Simulation summary

Bi2TiO5 [Cmc21] / DFT-r2SCAN / mean phonon frequency ⟨ω⟩ for Bi atoms 102 cm^-1 / mean phonon frequency ⟨ω⟩ for Ti atoms 373 cm^-1 / mean phonon frequency ⟨ω⟩ for O atoms 374 cm^-1
Pt<sub>3</sub>ZnO<sub>6</sub> [No. 65], conduction-band electrons / r²SCAN + spin-orbit coupling (remark: The undoped crystal's own electrons and holes change the coefficient by 10 μV/K or more up to 10²⁰ per cm³ at 600 K and up to 10²⁰ at 900 K, and the second set's often at heavier doping and lower temperature too. Those values, of which some even have their sign reversed, hang on the gap, and on giving electrons and holes the same relaxation time. r2SCAN usually makes a gap too narrow. HSE06 gives these bands a gap of 1.12 eV) / absolute Seebeck coefficient S(T = 300 K) at doping level N = 1e+18 cm⁻³ -702 μV K⁻¹ / absolute Seebeck coefficient S(T = 300 K) at doping level N = 1e+19 cm⁻³ -508 μV K⁻¹ / absolute Seebeck coefficient S(T = 300 K) at doping level N = 1e+20 cm⁻³ -319 μV K⁻¹ / absolute Seebeck coefficient S(T = 300 K) at doping level N = 1e+21 cm⁻³ -149 μV K⁻¹